Calculated properties

α-cristobalite SiO₂(101) slab with a surface Cl density of 4.9 atoms/nm², surface Cl atom (bonded to Al of the adsorbate; 0.6 Å above the adsorbate-free surface's top heavy atom) beside reacted AlMe2Cl (split into CH3AlCl2 (with Cl from the slab, on Cl) and CH3 (on Si)), surface coverage 0.61 nm⁻² / HSE06 ΔSCF on r²SCAN+rVV10 geometries (remark: its lab check passed, but had no case like this; other products may be lower) / BE(Cl 2p3/2) relative to E_vac of the surface prior to adsorption (single-line experimental calibration) 204.58 eV
HfO2 (Pca21), F on O's site next to Sr on Hf's site, in its lowest form at each charge / DFT-HSE06 (remark: not checked against measurements) / algebraically smallest eigenvalue of Pij, the elastic dipole tensor, in the -3 charge state with EF at the valence-band edge (positive if the crystal expands) 14.2 eV / P2 (principal elastic dipole components ordered P1 ≤ P2 ≤ P3, positive = expansive), q = -3, EF = E_VBM 21.2 eV / P_max(q = -3, EF = E_VBM), largest eigenvalue of the elastic dipole tensor (positive = expansion) 33.0 eV